DFT results

formula, symmetry, theory, remark, energy of formation [eV/atom]
IrSi2, #140, OFR2, -, -0.34
MoCdInF6, #149, r2SCAN+rVV10, doubtful: it relaxed to a cell whose proportions differ from the given one's by over 8%, -2.33